Simulation summary

Crystal  Functional  Remark  Energy difference between substitutional Pd and the most stable state of Pd there [eV]  Substitutional palladium–copper vacancy pair energy relative to the most stable palladium state there [eV]
Pd diffusion in fcc Cu (bulk)  RPBE  the same calculation in r2SCAN missed its lab check  0.00  0.98